{"compound": "bare Mo(110)", "system": "reaction [C5H7O2]* + MoCl5 → Cl* + [C5H7O2]MoCl4* at a full inhibitor layer of acetylacetone (enol) (bound by Hacac → C5H7O2* + ½ H2; 3.3 per nm²), 1.54 nm² cell", "method": "optB88-vdW//r2SCAN+rVV10", "remark": "not checked against measurements", "energy change of reaction from isolated reactants to adsorbed products [eV]": -1.53}
{"compound": "clean (0001) surface of ruthenium", "system": "reaction MoCl5 → MoCl4* + Cl* at a full inhibitor layer of (dimethylamino)trimethylsilane (bound by SiMe3(NMe2) → SiC5H14N* + ½ H2; 1.9 per nm²), less one molecule per cell,, supercell area of 1.57 nm²", "method": "r2SCAN+rVV10", "remark": "not checked against measurements; other bonds change too", "energy change of reaction from isolated reactants to adsorbed products [eV]": -6.32}